{"formula": "rubidium indium telluride (RbInTe2)", "sg": "No. 140", "case": "(101) face, 11.3 Å film", "xc": "PBEsol", "E_vac − E_CBM [eV]": 3.36}
{"formula": "WSeTe", "sg": "P-6m2", "case": "Bi substituting for Se, 1 in 8", "xc": "LDA", "computed largest energy gap near the Fermi level [eV]": 0.562, "computed HOMO-LUMO energy gap ΔEHL [eV]": 0.000}